LDA on r2SCAN+rVV10 geometries run on a free-standing (0001) film of 7 cation layers cut from wurtzite (P63mc) AlN, 2×2 cell, with 3 × (OH⁻ added on the positive face and H⁺ added on the negative face), doped with 1 Sc for Al per 33 Å² cell, dopants in the outermost cation layer at the polarization's positive face (remark: not checked against measurements; includes a lasting rearrangement of the host) finished: solution energy (taking up rock-salt ScN and giving off wurtzite AlN) = -0.246 eV per Sc